DFT results

Crystal & System & Theory & Remark & Lowest segregation energy E_seg,min with respect to the most stable solute site in bulk Cu (negative if bound) [eV] \\
\hline
Sc solute at the Cu Σ5(210)[001] STGB (fcc) & 1.17 solute atoms per nm² & RPBE & the same calculation in r2SCAN missed its lab check & -0.74 \\